Simulation summary

1. CaGaAlSe4 (P4/nbm): r2SCAN+rVV10 electric field gradient V_zz at Ca 0.81 ×10²¹ V/m², asymmetry parameter of the electric field gradient at Ca 0.00, magnitude of the Ca quadrupole coupling constant 0.800 MHz, position of the highest-frequency peak in the calcium NQR spectrum 0.171 MHz, electric field gradient V_zz at Ga -1.35 ×10²¹ V/m², asymmetry parameter of the electric field gradient at Ga 0.00